Compound & Symmetry & System & Functional & Remark & Result \\
\hline
WIrNi4 & F-43m & - & r²SCAN & - & calculated bandgap energy 0.00 eV \\
ScAuGa & P-6m2 & - & DFT-LDA & - & DOS within ~0.4 eV of E$_F$ 0.539 states/eV per atom \\
Y$_2$MnGa$_3$ & P6$_3$/mmc & - & HSE & - & enthalpy of formation -0.58 eV/atom \\
(110)-oriented Ta$_2$Ru surface & P4/mmm & 6.7 Å film & GGA-PBEsol & - & surface energy per unit area 2.72 J/m^2 \\
CoAu$_2$CuSn$_4$ & P2/m & - & vdW-DF & - & DOS within ~0.4 eV of E$_F$ 0.505 states/eV per atom \\
ordered Hg$_{0.6}$Zn$_{0.4}$S & Cm & neutral S monovacancy (V$_{\mathrm{S}}$) (site 4 of 5), 30-atom cell & HSE & doubtful & calculated max. energy gap near E$_F$ 1.211 eV; calculated energy of the lowest unoccupied state relative to the highest occupied state 1.211 eV \\
Li$_3$TaO$_4$ & P2/c & P incorporated on the O sublattice (P$_{\mathrm{O}}$) (5-fold site), 1 in 16 & r²SCAN & - & max. atomic spin moment m$_s$ 0.335 Bohr magnetons \\
V$_3$AlN & Cmcm & - & HSE & - & average volume per atom 11.7 Å³/atom \\
(0001)-oriented hexagonal LaBr$_3$ surface & - & 20.0 Å film & DFT-LDA & - & ionization potential (IP) 6.73 eV \\
(010)-oriented Yb$_2$OS$_2$ surface & P2$_1$/c & 13.4 Å film & r²SCAN & - & average nearest-neighbor distance ⟨d$_{NN}$⟩ 2.349 angstrom; slab thickness between the outermost nuclei 12.99 angstrom; minimum atomic pair distance r$_{min}$ 2.080 angstrom \\
YHfNi & P4/nmm & - & r²SCAN & - & average volume per atom 21.5 Å³/atom \\
VCl$_3$ & P-31m & 2D sheet, 1 layer & r2SCAN+D3(BJ) & - & ionization potential (IP) 6.64 eV \\
Ni7Al & I4/mmm & (100) surface, 3.5 Å film & HSE & doubtful: the cells may be in different spin or electronic states, so their differences needn't come from the stated change & magnetic moment per atom 0.73 μB per atom \\
W$_7$Mo$_5$ & Cmmm & neutral antisite Mo on the W sublattice (Mo$_{\mathrm{W}}$) (site 2 of 3), 24-atom cell, Mo-rich & HSE & doubtful: it includes the strain energy of another functional's geometry & formation energy E$_f$ 0.02 eV \\
Y$_2$Cu$_2$GeSn & P3m1 & neutral Sn monovacancy (V$_{\mathrm{Sn}}$), 24-atom cell & r²SCAN & - & DOS within ~0.4 eV of E$_F$ 0.349 states/eV per atom \\
(11-20)-oriented InGa$_4$Bi surface & P6/mmm & 4.7 Å film & PBEsol+D3 & doubtful: it includes the strain energy of another functional's geometry & surface energy per unit area 0.69 J/m^2 \\